Calculated properties

| crystal | symmetry | case | method | remark | result |
|---|---|---|---|---|---|
| zinc-blende GaAs | F-43m | Ga on As's site next to a vacancy of As, charge 0, spin 1/2, about C1 symmetry, nucleus: Ga with 3 As at 2.50 to 2.63 Å and 1 Ga at 2.80 Å, 5.2 Å from the atom with the most spin | DD-PBE0 on HSE06 geometries | the isotropic part lacks core polarization | isotropic ⁶⁹Ga hyperfine coupling a -41.4 MHz; axial ⁶⁹Ga hyperfine coupling b (A∥ = a + 2b) -0.90 MHz |
| amorphous indium gallium zinc oxide with an atomic ratio of In:Ga:Zn = 1:3:6 | - | Zn atom (bonded to 3 O and 1 H; to 3 O without the defect; 1.79 Å from the defect) at an O vacancy with one H 2.9 Å away (charge -1; as H on metal; the missing O was bonded to 1 Ga and 3 Zn; the metals nearest to the vacant site are Zn at 1.7 Å, Ga at 1.7 Å, Zn at 1.7 Å, Zn at 2.6 Å and Zn at 2.9 Å) | LAK on r²SCAN geometries | such values missed their lab check; a learned potential made the glass; metals trap two of the electrons, and in HSE06 such forms are almost never as stable as charge +1 | quadrupole coupling C_Q of ⁶⁷Zn -31.4 MHz |